Simulation summary

crystal, space group, method, result
Ru2IrNi2Al5, P4mm, DFT-PBEsol, single-crystal elastic constant C33 343.3 GPa; single-crystal elastic constant C44 122.3 GPa; Poisson's ratio from the Hill-averaged bulk and shear moduli 0.274; longitudinal wave velocity of the polycrystalline aggregate 6.403 km s⁻¹; aggregate shear-wave velocity VS 3.570 km s⁻¹; Debye temperature from elastic constants 507.7 K
Be2GePbP4, I-4, DFT-PBEsol, single-crystal elastic constant C33 129.6 GPa; single-crystal elastic constant C44 63.11 GPa; Poisson's ratio from the Hill-averaged bulk and shear moduli 0.231; longitudinal wave velocity of the polycrystalline aggregate 5.628 km s⁻¹; aggregate shear-wave velocity VS 3.329 km s⁻¹; Debye temperature from elastic constants 412.9 K
Ti4RuCu, P4/mmm, DFT-PBEsol, "single-crystal elastic constant C33 192.8 GPa; single-crystal elastic constant C44 86.61 GPa; ħω_p (directional average) 3.824 eV; ħω_p,ab 4.311 eV; Drude ħω_p (c-axis component) 2.590 eV; (ρλ)_avg over directions 12.81 10⁻¹⁶ Ω m²"
LaAgCuAl3, P-6m2, DFT-PBEsol, "single-crystal elastic constant C33 179.3 GPa; single-crystal elastic constant C44 65.20 GPa; ħω_p (directional average) 4.342 eV; ħω_p,ab 4.476 eV; Drude ħω_p (c-axis component) 4.060 eV; (ρλ)_avg over directions 17.28 10⁻¹⁶ Ω m²"
Ca3N2, P63/mmc, DFT-PBEsol, single-crystal elastic constant C33 105.9 GPa; single-crystal elastic constant C44 41.27 GPa; Poisson's ratio from the Hill-averaged bulk and shear moduli 0.310; longitudinal wave velocity of the polycrystalline aggregate 6.559 km s⁻¹; aggregate shear-wave velocity VS 3.442 km s⁻¹; Debye temperature from elastic constants 432.1 K
Ta2WReP4, P-6m2, DFT-PBEsol, single-crystal elastic constant C33 489.0 GPa; single-crystal elastic constant C44 195.0 GPa; Poisson's ratio from the Hill-averaged bulk and shear moduli 0.268; longitudinal wave velocity of the polycrystalline aggregate 5.836 km s⁻¹; aggregate shear-wave velocity VS 3.286 km s⁻¹; Debye temperature from elastic constants 444.4 K
Al2AsSb, I-42d, DFT-PBEsol, single-crystal elastic constant C33 92.07 GPa; single-crystal elastic constant C44 43.53 GPa; Poisson's ratio from the Hill-averaged bulk and shear moduli 0.271; empirical-model Hv 5.076 GPa; longitudinal wave velocity of the polycrystalline aggregate 5.151 km s⁻¹; aggregate shear-wave velocity VS 2.888 km s⁻¹
SrYRu2Ge2, P4mm, DFT-PBEsol, "single-crystal elastic constant C33 56.80 GPa; single-crystal elastic constant C44 29.51 GPa; ħω_p (directional average) 2.491 eV; ħω_p,ab 2.408 eV; Drude ħω_p (c-axis component) 2.650 eV; (ρλ)_avg over directions 20.49 10⁻¹⁶ Ω m²"
SrNb2Si2C, P4/mmm, SOGGA11, single-crystal elastic constant C33 167.0 GPa; single-crystal elastic constant C44 69.11 GPa; Poisson's ratio from the Hill-averaged bulk and shear moduli 0.237; longitudinal wave velocity of the polycrystalline aggregate 6.417 km s⁻¹; aggregate shear-wave velocity VS 3.766 km s⁻¹; Debye temperature from elastic constants 470.4 K
HfZr3Au2, P4mm, DFT-PBEsol, "single-crystal elastic constant C33 168.1 GPa; single-crystal elastic constant C44 73.13 GPa; ħω_p (directional average) 3.641 eV; ħω_p,ab 3.659 eV; Drude ħω_p (c-axis component) 3.604 eV; (ρλ)_avg over directions 19.74 10⁻¹⁶ Ω m²"
Zr3C2, P-3m1, DFT-PBEsol, single-crystal elastic constant C33 238.6 GPa; single-crystal elastic constant C44 30.93 GPa; Poisson's ratio from the Hill-averaged bulk and shear moduli 0.313; longitudinal wave velocity of the polycrystalline aggregate 6.033 km s⁻¹; aggregate shear-wave velocity VS 3.150 km s⁻¹; Debye temperature from elastic constants 422.8 K
YTi2Al6, P6/mmm, hybrid DFT (HSE06), single-crystal elastic constant C33 149.4 GPa; single-crystal elastic constant C44 76.80 GPa; Poisson's ratio from the Hill-averaged bulk and shear moduli 0.237; longitudinal wave velocity of the polycrystalline aggregate 7.150 km s⁻¹; aggregate shear-wave velocity VS 4.196 km s⁻¹; Debye temperature from elastic constants 534.1 K